DFT results

| formula | symmetry | theory | remark | magnetic moment per atom [Bohr magnetons per atom] |
|---|---|---|---|---|
| orthorhombic CuMg2InS4 | Pmn2_1, no. 31 | DFT (r2SCAN) | - | 0.0 |
| Hg3Cd8CrTe12 | P1 | r2SCAN+rVV10 | the magnetic order is undecided | 0.2 |
| cubic Hf15SnO32 | Im-3m, no. 229 | DFT (r2SCAN) | - | 0.0 |
| ScV3O9 | P21 | r2SCAN+rVV10 | - | 0.0 |
| monoclinic Ti2Ta2C3 | C2/m, no. 12 | DFT (r2SCAN) | - | 0.0 |
| tetragonal Ni11Ge2Te4 | P4mm, no. 99 | r2SCAN+rVV10 | the magnetic order is undecided | 0.0 |
| rhombohedral Th2Ag2Zn15 | R-3m, no. 166 | DFT (r2SCAN) | - | 0.0 |
| trigonal Mg2Rh3Bi | P-3m1, no. 164 | DFT (r2SCAN) | - | 0.0 |
| CoSi26C27 | F-43m | DFT (r2SCAN) | - | 0.0 |
| trigonal Ta7S12 | P-31m, no. 162 | r2SCAN+rVV10 | the magnetic order is undecided | 0.0 |
| CrTiNbO6 | Pc | r2SCAN+U+rVV10 | - | 0.0 |
| tetragonal La9Bi5O5 | P4/n, no. 85 | r2SCAN+rVV10 | - | 0.0 |
| cubic Ba3SbI3 | I4_132, no. 214 | r2SCAN+rVV10 | - | 0.0 |
| monoclinic Li2ZnSiO4 | Pc, no. 7 | hybrid DFT (HSE06) | - | 0.0 |
| rhombohedral CdCN2 | R-3m, no. 166 | B3LYP | - | 0.0 |
| Ag3InAl2Se6 | I-4 | HSE06+D3 | - | 0.0 |
| monoclinic GeSi2S6 | C2/c, no. 15 | r2SCANh | - | 0.0 |
| Li4Ni2Fe5O12 | P21 | r2SCAN+U | - | 0.3 |
| orthorhombic Ca2Ga2GeO7 | Cmm2, no. 35 | DFT (r2SCAN) | - | 0.0 |
| hexagonal Y27SiB53 | P-6m2, no. 187 | DFT (r2SCAN) | - | 0.0 |
| rhombohedral TiNb3C4 | R-3m, no. 166 | DFT (r2SCAN) | - | 0.0 |
| trigonal BaCu4S4 | P-3m1, no. 164 | DFT (r2SCAN) | - | 0.0 |
| tetragonal MgAg2Au | I4/mmm, no. 139 | DFT (r2SCAN) | - | 0.0 |
| KBiClF3 | Pbca | DFT (r2SCAN) | - | 0.0 |